## Er3Si3O10F in P21/c
r²SCAN results
K/G: 2.11
vl: 6.05 km/s
shear-wave speed cs: 3.26 km/s
average sound speed v_avg: 3.64 km/s
TD: 473 K
minimum lattice thermal conductivity κ_min: 1.3 W/m·K

## In2Ga5Al in P-1
r²SCAN results
remark: metallic, and in good metals electrons carry most of the heat
K/G: 2.76
vl: 3.53 km/s
shear-wave speed cs: 1.75 km/s
average sound speed v_avg: 1.96 km/s
TD: 213 K
minimum lattice thermal conductivity κ_min: 0.52 W/m·K

## Rh1 S8 Sb3 in R-3m
r²SCAN+rVV10 results
remark: metallic, and in good metals electrons carry most of the heat
K/G: 1.70
vl: 3.91 km/s
shear-wave speed cs: 2.25 km/s
average sound speed v_avg: 2.50 km/s
TD: 265 K
minimum lattice thermal conductivity κ_min: 0.60 W/m·K

## CuAmOS in P4/nmm
r²SCAN results
average volume per atom: 15.8 Å³/atom

## Ca5Au6 in Immm
r²SCAN results
real permittivity ε′ at 633 nm: -1.3
imaginary part of the relative permittivity at 633 nm: 9.0

## Br1 Cl6 Cs2 Mo1 in P-1
r²SCAN+U+rVV10 results
μ_Mo: 1.36 μ_B
μ_Br: -0.52 μ_B

## LaCu3Ni4O12 in Im-3
r²SCAN results
⟨μ_spin(Ni)⟩ including induced moments: 1 μ_B

## BaFe2Nb4O14 in P-1
r²SCAN+U results
conduction-band density-of-states effective mass: 16 mₑ
effective DOS Nc (T = 300 K): 1.7e+21 per cm³
energy separation to the next conduction band of the same spin: 0.00 eV
hole effective mass mh*: 13 mₑ
DOS effective mass m*_DOS (holes): 11 mₑ
effective density of states at the valence band edge at 300 K: 9.6e+20 per cm³

## C9H16N3O5P in P-1
r²SCAN+rVV10 results
electron effective mass: 19.00 mₑ

## NbPt8Al2 in C2/m
r²SCAN results
σ_abs/V for a small spherical nanoparticle in water at λ = 400–700 nm: 9.7 μm²/μm³
σ_abs/V for a small spherical nanoparticle in water at λ = 700–1350 nm: 4.0 μm²/μm³

## Eu2 S2 Si1 Te2 in P2_1/m
r²SCAN+rVV10 results
dNN(Si–S): 2.13 Å
dNN(Si–Te): 2.49 Å
dNN(Eu–S): 2.99 Å

## Ge3 Hf3 Ni1 in C2/m
r²SCAN results
resistivity–mean free path product along the worst axis: 29.7 ×10⁻¹⁶ Ω m²

## Al1 Ge2 Y1 in I4/mmm
r²SCAN results
plasma frequency: 4.13 eV
root-mean-square Fermi velocity: 7.49 ×10⁵ m/s
product of resistivity and mean free path: 23.1 ×10⁻¹⁶ Ω m²
minimum plasma frequency: 2.53 eV
ωp,max: 4.73 eV
figure of merit ρλ along the optimal transport axis: 18.4 ×10⁻¹⁶ Ω m²

## Ga2 Pt2 Y1 in I4/mmm
r²SCAN results
width of the hyperbolic region: 0.00 eV
average interband ε₂ between 800 and 2500 nm: 36

## Bi1 S6 Sc2 Tl3 in C2/m
r²SCAN shifted to the HSE06 gap + SOC results
theoretical absorption onset energy minus bandgap: 0.88 eV
threshold energy for direct absorption of 10 per micrometer: 2.17 eV
coefficient of direct absorption for 589 nm light: 8.9 per μm
photovoltaic efficiency limit of a 0.5 μm film from direct optical transitions: 11.4 %

## C6 Cs2 Mn1 N6 Na1 in P2_1/c
r²SCAN results
modulus of elasticity in shear: 7.1 GPa
Young's modulus: 19.1 GPa
Poisson ratio: 0.34
ρ_calc: 2.59 g/cm3
bulk modulus B: 19.8 GPa
universal elastic anisotropy index: 1.3